formula & space group & system & method & remark & result \\
\hline
gas-phase reaction HfH → Hf + H & - & - & a collision-limit estimate on r2SCAN-D4//PBE0-D3(BJ) & not checked against measurements; spin-orbit coupling is treated only roughly & log₁₀ of the upper-bound high-pressure-limit rate coefficient in s⁻¹ at 200 °C -12.7; log₁₀ of the upper-bound high-pressure-limit rate coefficient in s⁻¹ at 300 °C -7.8; log₁₀ of the upper-bound high-pressure-limit rate coefficient in s⁻¹ at 400 °C -4.4 \\
fluorinated rutile SnO$_2$(110) surface with 4.7 terminal and 4.7 bridging F atoms per nm², in which 0.8 O atoms per nm² are then each replaced by 2 F & - & reaction O(surface) + F2(g) → 2 F(surface) + 1/2 O2(g), 1.29 nm² cell & r2SCAN+rVV10 & not checked against measurements; a rebuilt layer, which a real surface needn't reach; sensitive to the slab's thickness & mean reaction energy between zero coverage and this coverage -2.98 eV \\
the reaction SiH2F* → SiHF* + H* on Si-terminated Mo3Si(110) & - & - & rev-vdW-DF2 & not checked against measurements & energy change of the surface reaction, each species adsorbed on its own 0.12 eV \\
transfer of one oxygen atom from adsorbed MoO(acac) to the Mo(110) surface to leave adsorbed Mo(acac) & - & acac: acetylacetonate & r2SCAN+rVV10//rev-vdW-DF2 & this method puts whole depositions too far uphill & energy change of the surface reaction, each species adsorbed on its own 0.31 eV \\
C on S's site in free-standing monolayer WS2 (2H) under 4% biaxial tension & - & - & rev-vdW-DF2 & not checked against measurements & formation energy when neutral (from graphite and α-S) 3.62 eV \\
Si(OH)$_2$F-OSiH$_3$ + OH⁻ + N(CH$_3$)$_4$⁺ reaction (aqueous, Si-O cleavage, SiO$_2$ cluster model) & - & 3 further explicit waters, etchant at 1 mol/L, its parts already together, an alternative to the lowest path found, associative path & LC-ωPBE-D3(BJ)/SMD//B3LYP-D4 & this method missed its lab check & ΔG‡(25 °C, largest rise from reactants or any earlier minimum) 59.1 kJ mol⁻¹ \\
InGaZnO4 & P2/m & P on O's site, with its cations ordered, on the O site with 2 Ga + 2 Zn neighbours at a mean 2.03 Å, net spin 0 μB at charge +1 and 1 μB at charge 0, in a metastable form at charge +1 & DD-r2SCAN & one charge is never the lowest (negative U) & generalized coordinate change ΔQ, charge states +1/0 8.20 amu^½ Å; largest atomic displacement between the +1 and 0 charge states 0.68 Å \\
gas-phase reaction TiI4 + H2O → TiI3(OH) + HI & - & - & PBE0-D3(BJ) & - & transition-state imaginary wavenumber (magnitude) 872 1/cm; internuclear distance of the partially broken O-H bond in the activated complex 1.288 Å; internuclear distance of the partially broken Ti-I bond in the activated complex 3.416 Å; I···H separation in the TS structure for the nascent bond 1.813 Å; Ti···O separation in the TS structure for the nascent bond 1.880 Å \\
dissociation of SiI$_3$ into SiI$_2$ and I in the gas phase & - & - & ωB97M-V//ωB97X-D3(BJ) & not checked against measurements & bond dissociation energy D_0 1.38 eV \\
AbbA BaC structure of the antiparallel (AP) bilayer with HfSe$_2$ above GaSe & - & sites lettered from the bottom, anions in capitals, strained to a common lattice & HSE06 on r2SCAN+rVV10 geometries & not checked against measurements & valence band maximum at the Γ point with respect to the top-surface vacuum level -6.100 eV; wavefunction weight on layer 1 from the bottom at the valence band edge E$_v$ 0.00 %; wavefunction weight on layer 2 from the bottom at the valence band edge E$_v$ 100 %; CB edge position (M point) vs. top vacuum level -4.817 eV; contribution of layer 1 from the bottom to the conduction band minimum 0.00 %; contribution of layer 2 from the bottom to the conduction band minimum 100 % \\
perovskite PbTiO3 & - & (001) film at 0% biaxial strain, space group Amm2, pseudocubic axes a ≤ b & DFT (LDA) & the same calculation in r2SCAN+rVV10 missed its lab check; the cell is polar, so this may be a frozen ferroelectric's response; r2SCAN+rVV10 missed a lab check of how strain shifts anatase's soft mode & soft TO mode frequency for E ∥ a 39 1/cm; soft phonon frequency for polarization along b 39 1/cm; frequency of the c-polarised soft phonon 31 1/cm; soft-mode dielectric strength normalised to the sum over all polar phonons (E ∥ a) 0.90; b-axis soft-mode contribution normalized to the b-axis ionic dielectric constant 0.90; ratio of the soft-mode dielectric strength to the ionic permittivity along c 0.97 \\
Pca2_1 HfO$_2$ (001) slab in vacuum (6 cation layers) & - & polar axis c, at +3% biaxial strain, with 1 × (OH⁻ added on the positive face and H⁺ added on the negative face) per 28 Å² cell & r2SCAN+rVV10 & not checked against measurements; sensitive to the arrangement of H; the k-mesh can miss a band edge & EA (bulk band edge, positive polar face) 1.95 eV; electron affinity of the P− face measured from the bulk E$_C$ 1.42 eV \\
dissociation of C$_2$HF into C$_2$H and F in the gas phase & - & parent molecule: fluoroacetylene & B2GP-PLYP-D3(BJ)//ωB97X-D3(BJ) & not checked against measurements & bond dissociation energy D_0 5.62 eV \\
H adatom on freestanding monolayer 1T-ZrS$_2$ & - & - & dielectric-dependent range-separated hybrid r2SCAN & depends on the cell's size; the same atoms are lower as another defect; such values missed their lab check & (0/-1) CTL above the VBM 2.48 eV; (0/-1) CTL below the CBM 0.38 eV; (0/-1) transition level referenced to vacuum -5.03 eV \\
Si0.5Ge0.5(100)-(2×1), with one H on each dimer atom, after replacing 0.8 H per nm² by I & - & removal of one surface atom as GeI(g), 1.23 nm² cell & rev-vdW-DF2//r2SCAN+rVV10 & not checked against measurements; an upper bound; one random arrangement of the alloy & removal energy at the easiest site found, with any ligands taken from the surface 4.77 eV \\
D022 HfGa$_3$ & I4/mmm, tetragonal & - & r2SCAN + spin-orbit coupling + Boltzmann transport & the same calculation in r2SCAN missed its lab check & EMFP at 295 K, ∥ a (ρλ product / phonon-limited resistivity) 13.0 nm; phonon-limited electron mean free path at 295 K along the c axis, calculated as ρλ divided by the phonon-limited resistivity 13.0 nm; current-weighted electron mean free path along the a axis at 295 K 13.7 nm; current-weighted electron MFP along c at 295 K 13.6 nm \\